Simulation summary

SbAlO3 [No. 160]; PBEsol; bulk modulus K: 117 GPa
Lu2Sc4Al2N [No. 139]; PET-OMAD-S (machine-learned potential); bulk modulus K: 76 GPa